## Cd2MgS3 in No. 164
MACE-MPA-0+D3(BJ) (machine-learned potential) results
volume: 19.1 Å³/atom

## B1 MgTe, pressure: 0.5 GPa
HSE06 hybrid DFT results
calculated band gap: 1.05 eV
measured: MgTe (phase not stated) at ambient pressure: band gap 3.6 eV

## Al2MgGeN4 in No. 121
r2SCAN meta-GGA results
energy of formation: -1.15 eV/atom

## LaSc2LuO6 in P3m1
DFT (PBEsol) results
remark: without LO-TO splitting
top optical phonon: 645 cm-1

## CaRh2O6 in P-31m
MS1 results
remark: doubtful
volume: 12.9 Å³/atom

## PbSrNa2Br6 in No. 146
MVS results
mean electron mass: 1.31 m_e

## NbHf3CN3 in No. 47
MACE-MPA-0 (machine-learned potential) results
volume: 11.6 Å³/atom

## BaInGeH in P3m1
DFT (PBEsol) results
bulk modulus: 44 GPa

## W2OF8 in No. 12, +2.4% biaxial strain parallel to (001)
r²SCAN+rVV10 results
strain normal to the (001) plane: -0.485 %

## WB2 in R-3m
DFT (PBEsol) results
remark: without LO-TO splitting
top optical phonon: 923 cm-1

## wurtzite AlN in No. 186, shear strain of +1.5% between the [0001] and [1-100] directions
r²SCANh results
calculated smallest direct gap: 5.699 eV
energy relative to the unstrained cell: 0.916 meV/atom
shear stress: 1.904 GPa
measured: unstrained AlN (wurtzite, P63mc): band gap 6.2 eV (298 K)

## PbSnGeSi in No. 24
vdW-DF-C09 results
remark: doubtful: it includes the strain energy of another functional's geometry
energy of formation: 0.21 eV/atom

## TiAuZnAl in Pmmm
HSE06 hybrid DFT results
volume: 15.7 Å³/atom

## L12 FePt3 in Pm-3m
r²SCAN+SOC results
remark: not the ground state
net moment: 1.16 μB/atom
measured: FePt3 (disordered, Fm-3m): saturation moment per atom 1 μB (disordered by plastic deformation, 24.9 at.% Fe)

## Ni2Nb in No. 71, +3.6% biaxial strain parallel to (001)
r2SCAN meta-GGA results
longest distance from Ni to its first shell of neighbours: 2.905 Å
strain normal to the (001) plane: -2.622 %

## RbK3S2 in No. 115, pressure: 0.5 GPa
r2SCAN meta-GGA results
lattice constant a: 5.264 Å
lattice constant c: 7.443 Å
density: 2.149 g/cm³
mean distance to the nearest neighbour: 3.213 Å
mean distance from the K site to its 4 nearest neighbours: 3.213 Å